First-principles data

| formula | symmetry | case | theory | average isomer shift relative to the SmPd3 source [mm/s] |
|---|---|---|---|---|
| Gd3ReO8 | P2_1/c | Mössbauer signal from 155Gd nuclei | DFT-r2SCAN | 0.56 |
| CaGd2Po4 | P2/m | Mössbauer signal from 155Gd nuclei | r²SCAN+rVV10 | 0.54 |
| GdMoN3 | C2/c | Mössbauer signal from 155Gd nuclei | DFT-r2SCAN | 0.54 |
| PuNi3-type GdCo3 | - | Mössbauer signal from 155Gd nuclei | DFT-r2SCAN | 0.10 |
| Gd2SiO4Te | Pbcm | Mössbauer signal from 155Gd nuclei | DFT-r2SCAN | 0.63 |
| Gd5AgS8 | I-4 | Mössbauer signal from 155Gd nuclei | DFT-r2SCAN | 0.58 |
| Gd2MnSbO7 | Imma | Mössbauer signal from 155Gd nuclei | DFT-r2SCAN | 0.56 |
| GdV2O4 | C2 | 155Gd Mössbauer spectrum | DFT-r2SCAN | 0.53 |
| Gd5Pt3 | P6_3/mcm | Mössbauer signal from 155Gd nuclei | DFT-r2SCAN | 0.08 |
| Gd2Mo4O15 | P-1 | Mössbauer signal from 155Gd nuclei | DFT-r2SCAN | 0.59 |
| Gd3Lu13O24 | C2 | Mössbauer signal from 155Gd nuclei | DFT-r2SCAN | 0.47 |
| Li4Gd3Pb4 | Immm | Mössbauer signal from 155Gd nuclei | DFT-r2SCAN | 0.54 |
| Gd6IrCl10 | P-1 | 155Gd Mössbauer spectrum | r²SCAN+rVV10 | 0.55 |
| Gd3Os2O10 | P-1 | 155Gd Mössbauer spectrum | DFT-r2SCAN | 0.58 |
| GdMoO4Br | P-1 | 155Gd Mössbauer spectrum | DFT-r2SCAN | 0.59 |
| Gd2OS2 | P2_1/c | Mössbauer signal from 155Gd nuclei | DFT-r2SCAN | 0.54 |
| GdPdGe | Pmmn | 155Gd Mössbauer spectrum | DFT-r2SCAN | 0.45 |
| BaGd2Si2S8 | Cc | Mössbauer signal from 155Gd nuclei | DFT-r2SCAN | 0.61 |
| Gd3NbO4S3 | Pna2_1 | Mössbauer signal from 155Gd nuclei | DFT-r2SCAN | 0.57 |
| Gd3CoNi | C2/m | 155Gd Mössbauer spectrum | DFT-r2SCAN | 0.07 |
| Gd3Ru4Si12 | Cmce | 155Gd Mössbauer spectrum | DFT-r2SCAN | 0.53 |
| Gd6CrSi2S14 | P1 | 155Gd Mössbauer spectrum | DFT-r2SCAN | 0.61 |
| Gd4Hf3O12 | P-1 | Mössbauer signal from 155Gd nuclei | DFT-r2SCAN | 0.51 |
| Gd5O4(TeO3)2Cl3 | C2/m | 155Gd Mössbauer spectrum | DFT-r2SCAN | 0.54 |
| Gd6C3Cl5 | C2/m | 155Gd Mössbauer spectrum | DFT-r2SCAN | 0.44 |
| Gd4O4(BO3)Cl | P2_1/c | Mössbauer signal from 155Gd nuclei | DFT-r2SCAN | 0.53 |
| Gd8Rh5C12 | C2/m | Mössbauer signal from 155Gd nuclei | DFT-r2SCAN | 0.47 |
| Gd2ZnGa3 | Cm | Mössbauer signal from 155Gd nuclei | DFT-r2SCAN | 0.51 |
| Gd2In | P6_3/mmc | Mössbauer signal from 155Gd nuclei | DFT-r2SCAN | 0.29 |
| Ba3GdFe2O9 | P3m1 | Mössbauer signal from 155Gd nuclei | DFT-r2SCAN | 0.38 |
| Gd2IrO6 | P2_12_12_1 | Mössbauer signal from 155Gd nuclei | DFT-r2SCAN | 0.53 |
| Gd2Pt3InGa4 | Cmc2_1 | Mössbauer signal from 155Gd nuclei | DFT-r2SCAN | 0.48 |